Simulation summary

formula  space group  case  theory  remark  result
Zn6SeTe5  C2  (100) surface, 6.4 Å film  HSE06@PBE  -  IP 5.83 eV
Co-Ag-Al compound CoAgAl2  P4/mmm  (110) slab, 6.1 Å slab  GGA-PBEsol  -  magnetic moment per atom 0.09 μB/atom
Pt-Au-Cu compound Pt3Au2Cu  C2/m  (100) slab, 8.5 Å slab  GGA-PBEsol  -  mean nearest-neighbor separation 2.656 Å; slab thickness d between the centres of the outermost atoms 7.106 Å; min. internuclear distance 2.626 Å
Mg-Ag-In compound Mg6AgIn  P4/mmm  point defect Mn_{Mg} (next to 4 In and 8 Mg), 1 out of 24  GGA-PBE  -  a-axis length 4.384 Å; lattice constant c 8.826 Å; average nearest-neighbor distance at the 12-coordinate dopant site 3.087 Å; volumetric strain based on volume per atom -1.693 %
Sn2GeSi2CN8  Pm  -  LAK  -  orientationally averaged effective hole mass (harmonic average) 1.819 m₀
TiOBr  Pmmn  point defect Te_{Br}, 12.5% Te doping  r2SCAN+rVV10  -  DOS within ~0.4 eV of EF 0.522 states/eV per atom
Zn4Se3S  Cm  -  Stillinger-Weber (force field)  -  volume 22.1 Å^3/atom
TiNbGe2 (titanium niobium germanide)  Cmmm  (010) slab, 4.7 Å slab  GGA-PBEsol  -  DOS within ~0.2 eV of EF 0.708 states/eV per atom
TiMo3C2N2  P3m1  -  MACE-MPA-0 (machine-learned potential)  -  G_Hill 130.6 GPa; polycrystalline Young's modulus (Hill) 346.9 GPa; highest Γ-point phonon frequency of the simulation cell 574.1 cm^-1; excess enthalpy over a mechanical mixture of P-6m2 TiMo3N4 and P-6m2 TiMo3C4 7.288 meV/atom
Ni-Cu compound NiCu9  P-6m2  -  PET-OMat-S (machine-learned potential)  -  E_form 0.01 eV atom⁻¹
Ta  Im-3m  W substituting for Ta, 1 in 32  r2SCAN+rVV10  doubtful: it includes the strain energy of another functional's geometry  ΔE_sub -0.19 eV
Sr3Fe2O5 (strontium iron oxide)  Immm  (010) slab, 3.8 Å slab  GGA-PBEsol  -  work function 2.45 eV